Q: What does r²SCAN+rVV10 give for antipolar orthorhombic (Pbca) Hf0.5Zr0.5O2 with Ti on 37.5% of the cation sites (stress-free, one quasi-random Ti12Hf10Zr10O64 cell) (remark: not checked against measurements)?
A: The shortest edge of the pseudocubic cell is 4.885 Å, the middle edge of the pseudocubic cell is 4.968 Å and the longest edge of the pseudocubic cell is 5.137 Å.

Q: What does PBEsol give for monoclinic (P21/c) Hf0.5Zr0.5O2 where La and Si occupy 12.5% and 6.25% of the cation sites and compensating vacancies occupy 3.12% of the O sites (zero pressure, one Hf13Zr13La4Si2O62 SQS) (remark: not checked against measurements)?
A: The shortest edge of the pseudocubic cell is 5.202 Å, the middle edge of the pseudocubic cell is 5.231 Å and the longest edge of the pseudocubic cell is 5.332 Å.

Task: estimate the r2SCAN result for monoclinic (P21/c) Hf0.5Zr0.5O2 with Al on 6.25% of the cation sites and compensating vacancies on 1.56% of the O sites (clamped to the polar phase's (001) plane at -3% biaxial strain, in its own lowest orientation, one quasi-random Hf15Zr15Al2O63 cell) (remark: not checked against measurements).
Answer: shortest edge of the pseudocubic cell 4.879 Å, middle edge of the pseudocubic cell 5.103 Å and longest edge of the pseudocubic cell 5.412 Å

Task: estimate the r2SCAN result for antipolar orthorhombic (Pbca) ZrO2 with Ge on 6.25% of the cation sites (clamped to the polar phase's (001) plane at +3% biaxial strain, in its own lowest orientation, one quasi-random Zr30Ge2O64 cell) (remark: not checked against measurements).
Answer: shortest edge of the pseudocubic cell 4.912 Å, middle edge of the pseudocubic cell 5.205 Å and longest edge of the pseudocubic cell 5.478 Å

Q: What does r²SCAN+rVV10 give for Dy:HfO2 in the antipolar Pbca phase, 12.5 cation% Dy, with compensating V_O on 3.12% of O sites (zero pressure, one Hf28Dy4O62 SQS) (remark: not checked against measurements)?
A: The shortest edge of the pseudocubic cell is 5.043 Å, the middle edge of the pseudocubic cell is 5.111 Å and the longest edge of the pseudocubic cell is 5.247 Å.

Q: What does PBEsol give for the tetragonal (P42/nmc) phase of HfO2 doped with La on 6.25% of cation sites, with 1.56% of the O sites vacant for charge compensation (-3% biaxial strain relative to the polar phase's (001) plane, lowest-energy orientation for this phase, one Hf30La2O63 SQS cell) (remark: not checked against measurements; the tetragonal cell is distorted, and is tetragonal only on average)?
A: The shortest edge of the pseudocubic cell is 4.892 Å, the middle edge of the pseudocubic cell is 5.101 Å and the longest edge of the pseudocubic cell is 5.205 Å.

Task: estimate the PBEsol result for Lu-doped monoclinic HfO2 (P21/c) with Lu on 6.25% of cation sites and charge-compensating vacancies on 1.56% of O sites (0% biaxial strain relative to the polar phase's (001) plane, lowest-energy orientation for this phase, one Hf30Lu2O63 SQS cell) (remark: not checked against measurements).
Answer: shortest edge of the pseudocubic cell 5.028 Å, middle edge of the pseudocubic cell 5.236 Å and longest edge of the pseudocubic cell 5.273 Å

Task: estimate the LDA result for Hf0.5Zr0.5O2:La (Pca2₁, 6.25% cation-site substitution, 1.56% of O sites vacant for charge balance) (-1% biaxial strain relative to the polar phase's (111) plane, lowest-energy orientation for this phase, one Hf15Zr15La2O63 SQS cell) (remark: not checked against measurements).
Answer: shortest edge of the pseudocubic cell 5.006 Å, middle edge of the pseudocubic cell 5.052 Å and longest edge of the pseudocubic cell 5.198 Å